DFT results

compound  space group  method  result  lab value
Tl3SrInTe3 (thallium strontium indium telluride)  Fmm2  r²SCAN+rVV10  V/N 32.7 Å³/atom  -
Ba2GeNi2P  Pnma  r²SCAN+rVV10  magnetization M 0.00 Bohr magnetons per atom  -
LaH3 (lanthanum hydride)  Fm-3m  r²SCAN  formation energy per atom -0.68 eV atom⁻¹  -
CrS (chromium sulfide)  I4/m  HSE06+D3  site magnetic moment (max.) 3.29 μB; saturation magnetization 0.00 T  CrS (C2/c): ordered moment = 3.4 μB (for Cr, 77 K)